DFT results

| formula | symmetry | system | functional | work function [eV] |
|---|---|---|---|---|
| Mo₂TaW (110) | P4/mmm | 9.0 Å thick layer | PBEsol | 4.70 |